DFT results

ωB97X-D3(BJ) predicts that gaseous InCl(OH2)⁻ (doublet, in loosely held pieces, anion of: aquachloroindium) has a Hirshfeld charge of the indium atom of -0.35 e, a Hirshfeld charge of the chlorine atom of -0.48 e, a Hirshfeld spin density on In of 0.87 and a Hirshfeld spin density on Cl of 0.04.
ωB97X-D3(BJ) predicts that gaseous InEtCl2 (name: dichloro(ethyl)indium) has a Hirshfeld charge of the indium atom of 0.63 e, an ethyl ligand charge (Hirshfeld) of -0.08 e and a Hirshfeld charge per Cl atom of -0.28 e.
ωB97X-D3(BJ) predicts that gaseous InMe2(NEt2) (name: (diethylamido)dimethylindium) has a Hirshfeld charge of the indium atom of 0.59 e, a Hirshfeld charge on each CH3 ligand of -0.18 e and a total Hirshfeld charge of the N(C2H5)2 fragment of -0.23 e.
ωB97X-D3(BJ) gives gaseous InOCl⁻ (doublet, anion of: chlorooxoindium) a Hirshfeld charge of the indium atom of 0.11 e, a Hirshfeld charge of the oxygen atom of -0.61 e, a Hirshfeld charge of the chlorine atom of -0.49 e, a Hirshfeld spin density on In of 0.38, a Hirshfeld spin density on O of 0.55 and a Hirshfeld spin density on Cl of 0.07.
ωB97X-D3(BJ) predicts that gaseous InEt3 (name: triethylindium) has a Hirshfeld charge of the indium atom of 0.57 e and a Hirshfeld charge of each ethyl fragment of -0.19 e.
ωB97X-D3(BJ) gives gaseous InEtCl2⁻ (doublet, anion of: dichloro(ethyl)indium) a Hirshfeld charge of the indium atom of 0.20 e, an ethyl ligand charge (Hirshfeld) of -0.30 e, a Hirshfeld charge per Cl atom of -0.45 e, a Hirshfeld spin density on In of 0.68, a Hirshfeld spin on the Et ligand of 0.19 and an unpaired spin population on each chlorine from Hirshfeld analysis of 0.07.
ωB97X-D3(BJ) gives gaseous In(O)Me⁻ (doublet, anion of: methyloxoindium) a Hirshfeld charge of the indium atom of 0.04 e, a Hirshfeld charge of the oxygen atom of -0.70 e, a charge on the methyl ligand from Hirshfeld population analysis of -0.34 e, a Hirshfeld spin density on In of 0.53, a Hirshfeld spin density on O of 0.30 and a spin population on the CH₃ ligand from Hirshfeld analysis of 0.17.
ωB97X-D3(BJ) predicts that gaseous InCl2(NC4H8) (name: dichloro(pyrrolidino)indium) has a Hirshfeld charge of the indium atom of 0.65 e, a Hirshfeld charge per Cl atom of -0.26 e and a Hirshfeld charge on the pyrrolidino ligand of -0.13 e.
ωB97X-D3(BJ) gives gaseous InCpCl2⁺ (doublet, rearranged, cation of: dichloro(cyclopentadienyl)indium) a Hirshfeld charge of the indium atom of 0.72 e, a least positive Hirshfeld partial charge among the chlorine atoms of -0.16 e, a maximum Cl partial atomic charge (Hirshfeld) of -0.14 e, a Hirshfeld spin density on In of 0.02, a lowest Hirshfeld atomic spin density among the Cl atoms of 0.00 and a maximum Hirshfeld spin population on a single Cl atom of 0.01.
ωB97X-D3(BJ) predicts that gaseous InF3(PMe3)⁺ (doublet, in loosely held pieces, cation of: trifluoro(trimethylphosphine)indium) has a Hirshfeld charge of the indium atom of 1.02 e, a least positive Hirshfeld partial charge among the fluorine atoms of -0.31 e, a maximum F partial atomic charge (Hirshfeld) of -0.28 e, a Hirshfeld spin density on In of 0.01, a lowest Hirshfeld atomic spin density among the F atoms of 0.00 and a maximum Hirshfeld spin population on a single F atom of 0.03.
ωB97X-D3(BJ) predicts that gaseous InH2(OMe) (name: dihydrido(methoxo)indium) has a Hirshfeld charge of the indium atom of 0.58 e, a min. Hirshfeld charge, single terminal H on central In of -0.13 e, a maximum Hirshfeld charge among terminal H ligands on the In center of -0.12 e and a methoxy group Hirshfeld charge q(OMe) of -0.34 e.
ωB97X-D3(BJ) gives gaseous InMe2(OiPr)⁺ (doublet, cation of: isopropoxodimethylindium) a Hirshfeld charge of the indium atom of 0.76 e, a Hirshfeld charge on each CH3 ligand of -0.04 e, a q<sub>Hirshfeld</sub>(OiPr) of 0.32 e, a Hirshfeld spin density on In of 0.01, a Hirshfeld spin density on each methyl ligand of 0.01 and an integrated Hirshfeld spin density on the isopropoxy group of 0.97.